{"compound": "LaZnGa3", "space_group": "I-4m2", "method": "MACE-MPA-0 (machine-learned potential)", "volume [Å³ per atom]": 20}
{"compound": "NbSi", "space_group": "#63", "method": "rev-vdW-DF2", "electronic density of states near the Fermi level (within about 0.2 eV) [states/eV per atom]": 0.552, "⟨vF⟩ [10⁵ m/s]": 5.113}